SevenNet-l3i5 (machine-learned potential) run on In2TeSe, sheet, +2% uniaxial strain in its plane, at right angles to a shortest lattice vector, other dimensions held finished: lowest optical-branch frequency at the BZ center (negative for an imaginary mode) = 26.69 cm^-1
MACE-MPA-0 (machine-learned potential) run on rhombohedral In2CTe (space group R3m), -1% (0001) biaxial strain finished: lowest optical-branch frequency at the BZ center (negative for an imaginary mode) = 46.98 cm^-1
DFT-PBE run on cubic HfSrO3 finished: lowest optical-branch frequency at the BZ center (negative for an imaginary mode) = -37.96 cm^-1
DFT (LDA) run on Heusler AlRu2Ti finished: lowest optical-branch frequency at the BZ center (negative for an imaginary mode) = 195.8 cm^-1
DFT-PBEsol run on tetragonal MoW2Nb (space group P4mm) finished: lowest optical-branch frequency at the BZ center (negative for an imaginary mode) = 133.9 cm^-1
DFT-PBEsol run on In2GaSb2As (space group Imm2) finished: lowest optical-branch frequency at the BZ center (negative for an imaginary mode) = 37.44 cm^-1
DFT-r2SCAN run on orthorhombic In6P5As (space group C222), -1.6% (001) biaxial strain finished: lowest optical-branch frequency at the BZ center (negative for an imaginary mode) = 59.19 cm^-1
PET-OMat-S (machine-learned potential) run on tetragonal Al2GaInN4 (space group P-4m2) finished: lowest optical-branch frequency at the BZ center (negative for an imaginary mode) = 119.1 cm^-1
DFT-PBEsol run on hexagonal ScY (space group P-6m2), +2.4% (0001) biaxial strain finished: lowest optical-branch frequency at the BZ center (negative for an imaginary mode) = 118.4 cm^-1
DFT-PBE run on tetragonal ordered Mg0.5Zn0.5O (space group P4/mmm), uniaxial strain ∥ [110]: -2.4% finished: lowest optical-branch frequency at the BZ center (negative for an imaginary mode) = 166.1 cm^-1, one-third of the trace of the high-frequency dielectric tensor = 4.278
PET-MAD-S 1.6 (machine-learned potential) run on rhombohedral HgPbF3 (space group R3c) finished: lowest optical-branch frequency at the BZ center (negative for an imaginary mode) = -147.7 cm^-1
DFT-PBE run on tetragonal MgSb2O6 (space group P4_2/mnm), +1.5% (001) biaxial strain finished: lowest optical-branch frequency at the BZ center (negative for an imaginary mode) = 105.6 cm^-1